First-principles data

* intermetallic Lu2CoIn3 [P6_3/mmc, No. 194], ↑↓↑↓ spin stacking of (0001) planes: PBE (remark: doubtful: it includes the strain energy of another functional's geometry) relative energy (reference: run with ferromagnetic initial moments) 0.64 meV per Co atom
* Co3Sn2S2 [R-3m], no spin: r2SCAN (remark: doubtful: it includes the strain energy of another functional's geometry) relative energy (reference: run with ferromagnetic initial moments) 52.06 meV per Co atom
* cobalt tantalate (CoTa2O6) [P4_2/mnm, No. 136], spin polarization neglected: PBEsol0 (remark: doubtful: it includes the strain energy of another functional's geometry) relative energy (reference: run with ferromagnetic initial moments) 2060 meV per Co atom
* SrCo2O3 (strontium cobalt oxide) [Cmmm, No. 65], spin polarization neglected: PBE relative energy (reference: run with ferromagnetic initial moments) 113.7 meV per Co atom
* Co2ZrSnH6 (cobalt zirconium tin hydride) [Amm2, No. 38], ↑↓↑↓ spin stacking of (100) planes: LDA (remark: doubtful: it includes the strain energy of another functional's geometry) relative energy (reference: run with ferromagnetic initial moments) 0.03 meV per Co atom